Simulation summary

At the DFT (PBEsol) level, Zr-site Si in the TiN(111)/o-phase Hf0.5Zr0.5O2/TiN(111) capacitor enriched in O by 5.6 atoms/nm² (o-phase Hf0.5Zr0.5O2, distance to outer electrode plane 3.2 Å (interface 2), site CN = 6 (O), 6.3×10¹³ cm⁻²) (remark: one site in one model) shows a number of electrons transferred from the defect to the electrode (Bader) of 0.02 and a Q_Bader(Si) of 3.21 e.
At the DFT (PBEsol) level, interstitial H in a stack of amorphous HfO2 between TiN(111) electrodes with 5.2 more O per nm² (0.9 Å from the electrode's outer plane at interface 1, 8.6×10¹³ per cm²) (remark: one site in one model) shows a number of electrons transferred from the defect to the electrode (Bader) of -0.20 and a Q_Bader(H) of -0.60 e.